compound  system  method  remark  result
gaseous In(SiMe3)Cl2  name: dichloro(trimethylsilyl)indium  binary-encounter-Bethe (BEB) theory on Hartree-Fock orbitals with an ωB97M-V threshold  this method missed its lab check  peak electron-impact total ionization cross section (TICS) 21.3 Å²
gaseous PdF3  name: palladium trifluoride  binary-encounter-Bethe (BEB) theory on G0W0 levels//ωB97X-D3(BJ)  not checked against measurements  peak electron-impact total ionization cross section (TICS) 8.68 Å²; electron ionization (EI) cross-section peak energy 110 eV
gaseous IrHCl3  name: trichlorohydridoiridium  binary-encounter-Bethe (BEB) theory on G0W0 levels//ωB97X-D3(BJ)  not checked against measurements  peak electron-impact total ionization cross section (TICS) 16.7 Å²; electron ionization (EI) cross-section peak energy 70 eV
gaseous InF2(NH2)  name: amidodifluoroindium  binary-encounter-Bethe (BEB) theory on Hartree-Fock orbitals with an ωB97M-V threshold  this method missed its lab check  peak electron-impact total ionization cross section (TICS) 7.78 Å²
gaseous GaMe3(NCMe)  name: (acetonitrile)trimethylgallium  binary-encounter-Bethe (BEB) theory on G0W0 levels//ωB97X-D3(BJ)  this method missed its lab check  peak electron-impact total ionization cross section (TICS) 20.4 Å²
gaseous Ni(OMe)2  name: dimethoxonickel  binary-encounter-Bethe (BEB) theory on G0W0 levels//ωB97X-D3(BJ)  not checked against measurements  peak electron-impact total ionization cross section (TICS) 13.3 Å²; electron ionization (EI) cross-section peak energy 92 eV
gaseous SeH(OMe)  name: hydrido(methoxo)selenium  binary-encounter-Bethe (BEB) theory on Hartree-Fock orbitals with an ωB97M-V threshold  this method missed its lab check  peak electron-impact total ionization cross section (TICS) 8.53 Å²
gaseous SiCl3(OiPr)  name: trichloro(isopropoxy)silane  binary-encounter-Bethe (BEB) theory on G0W0 levels//ωB97X-D3(BJ)  this method missed its lab check  peak electron-impact total ionization cross section (TICS) 22.4 Å²
gaseous Pt(CO)3(PH3)  name: tricarbonyl(phosphine)platinum  binary-encounter-Bethe (BEB) theory on G0W0 levels//ωB97X-D3(BJ)  not checked against measurements  peak electron-impact total ionization cross section (TICS) 20.7 Å²; electron ionization (EI) cross-section peak energy 78 eV
gaseous SeHMe  name: hydrido(methyl)selenium  binary-encounter-Bethe (BEB) theory on Hartree-Fock orbitals with an ωB97M-V threshold  this method missed its lab check  peak electron-impact total ionization cross section (TICS) 7.75 Å²
gaseous BMe3(NHMe2)  name: (dimethylamine)trimethylboron  binary-encounter-Bethe (BEB) theory on Hartree-Fock orbitals with an ωB97M-V threshold  this method missed its lab check  peak electron-impact total ionization cross section (TICS) 19.5 Å²
gaseous GeMeBr  name: bromo(methyl)germanium  binary-encounter-Bethe (BEB) theory on G0W0 levels//ωB97X-D3(BJ)  this method missed its lab check  peak electron-impact total ionization cross section (TICS) 11.7 Å²
gaseous Hdmpd  name: 2,4-dimethyl-1,3-pentadiene  binary-encounter-Bethe (BEB) theory on G0W0 levels//ωB97X-D3(BJ)  this method missed its lab check  peak electron-impact total ionization cross section (TICS) 19.2 Å²
gaseous BBr  name: boron monobromide  binary-encounter-Bethe (BEB) theory on G0W0 levels//ωB97X-D3(BJ)  this method missed its lab check  peak electron-impact total ionization cross section (TICS) 6.12 Å²
gaseous Ga(MeCp)Me  name: methyl(methylcyclopentadienyl)gallium  binary-encounter-Bethe (BEB) theory on Hartree-Fock orbitals with an ωB97M-V threshold  this method missed its lab check  peak electron-impact total ionization cross section (TICS) 19.9 Å²
gaseous MoCl3(OEt)  name: trichloro(ethoxo)molybdenum  binary-encounter-Bethe (BEB) theory on G0W0 levels//ωB97X-D3(BJ)  not checked against measurements  peak electron-impact total ionization cross section (TICS) 22.5 Å²; electron ionization (EI) cross-section peak energy 73 eV
gaseous AsO2Br  name: bromodioxoarsenic  binary-encounter-Bethe (BEB) theory on Hartree-Fock orbitals with an ωB97M-V threshold  this method missed its lab check  peak electron-impact total ionization cross section (TICS) 8.71 Å²
gaseous OsCl  name: osmium monochloride  binary-encounter-Bethe (BEB) theory on G0W0 levels//ωB97X-D3(BJ)  not checked against measurements  peak electron-impact total ionization cross section (TICS) 11.1 Å²; electron ionization (EI) cross-section peak energy 64 eV
gaseous MoFCl3  name: trichlorofluoromolybdenum  binary-encounter-Bethe (BEB) theory on G0W0 levels//ωB97X-D3(BJ)  not checked against measurements  peak electron-impact total ionization cross section (TICS) 15.7 Å²; electron ionization (EI) cross-section peak energy 76 eV
gaseous Zr(SMe)4  name: tetrakis(methanethiolato)zirconium  binary-encounter-Bethe (BEB) theory on G0W0 levels//ωB97X-D3(BJ)  not checked against measurements  peak electron-impact total ionization cross section (TICS) 34.4 Å²; electron ionization (EI) cross-section peak energy 64 eV
gaseous SbMe2  name: dimethylantimony  binary-encounter-Bethe (BEB) theory on G0W0 levels//ωB97X-D3(BJ)  this method missed its lab check  peak electron-impact total ionization cross section (TICS) 11.9 Å²
gaseous AsHMe2  name: dimethylarsine  binary-encounter-Bethe (BEB) theory on Hartree-Fock orbitals with an ωB97M-V threshold  this method missed its lab check  peak electron-impact total ionization cross section (TICS) 10.4 Å²
gaseous Cu(PH3)  name: (phosphine)copper  binary-encounter-Bethe (BEB) theory on G0W0 levels//ωB97X-D3(BJ)  not checked against measurements  peak electron-impact total ionization cross section (TICS) 9.88 Å²; electron ionization (EI) cross-section peak energy 68 eV
gaseous Te(vinyl)Cl  name: chloro(vinyl)tellurium  binary-encounter-Bethe (BEB) theory on Hartree-Fock orbitals with an ωB97M-V threshold  this method missed its lab check  peak electron-impact total ionization cross section (TICS) 12.8 Å²